r2SCAN+rVV10 predicts that initially clean anatase TiO$_2$(101) after adsorption of 7.8 HCl/nm² (surface area of 1.16 nm² per cell) (remark: a rebuilt layer, which a real surface needn't reach) has an average initial length of the Ti–O back bonds left unbroken by the modification, for surface Ti atoms that bond to 1 added Cl of 1.927 Å.